Calculated properties

Formula	Symmetry	System	Theory	Solution energy of In on the Zr site [eV]	E_sol(In_Zr) at the solubility limit [eV]	Volume change per In atom substituting for Zr [Å3]
zirconium nitride (Zr7N8)	P-1	isolated In impurity	DFT-r2SCAN	1.94	1.94	1.7